Computed values

When the complex formed by interstitial oxygen and a substitutional tin impurity at the silicon site (O_i–Sn_Si) in α-quartz silica (space group #154) (C1-symmetric defect with net charge 0) is calculated with HSE06 at r²SCAN's lattice, the d(O–O) at the defect is 1.470 Å. We ran HSE06 on Gd on Ga's site in ZnInGaO4 (space group R3m) (with the pure elements as reservoirs) (remark: the guest's 4f shell is frozen; not checked against measurements) and found that its defect formation enthalpy with the Fermi energy at midgap is -2.58 eV, its thermodynamically stable charge state at EF = E_VBM + Eg/2 is 0.00 e and its defect formation energy ΔHD,q (q = 0, EF = EV) is -2.58 eV. We ran DD-r²SCAN on interstitial Y in diamond cubic Si (space group Fd-3m) (net spin 0 μB at charge +3 and 1 μB at charge +2) (remark: such values missed their lab check) and found that its emission FWHM at 0 K for electron capture in charge state +3 is 0.10 eV. When amorphous solid Ir80B20 (rapidly cooled from the melt, vibrations excluded) is calculated with PBEsol + Kubo-Greenwood (remark: the same calculation in r2SCAN missed its lab check on glasses; a learned potential made the glass), the residual resistivity ρ0 is 105 μΩ·cm.